Calculated properties

Compound, Symmetry, Theory, Result
GaTa52Se27, "P1, #1", r²SCAN+D4, enthalpy of formation -0.49 eV per atom
Ti2Zn5Al, "I4/mmm, #139", r²SCAN, compression modulus 115 GPa
Pt2GaGe3, "Pn-3m, #224", r²SCAN, enthalpy of formation -0.40 eV per atom
Al4GeP3, "P-4m2, #115", GGA-PBEsol, enthalpy of formation -0.36 eV per atom